Q: What does PBEsol ΔSCF on r2SCAN+rVV10 geometries give for a surface Ti atom (bonded to 5 O, and to Cl of the adsorbate; 0.8 Å below the adsorbate-free surface's top heavy atom; one of 2 alike) beside intact adsorbed SiHCl3 on clean anatase-TiO2(101) slab (areal coverage of 0.86 per square nanometer) (remark: its lab check passed, but had no case like this; its calibration, in a metal, may not carry over; at best metastable, as a reacted form is lower; less sure for a transition metal in a compound)?
A: The core-level Ti 2p3/2 binding energy (from the vacuum level of the adsorbate-free surface, calibrated to one measured line) is 462.87 eV.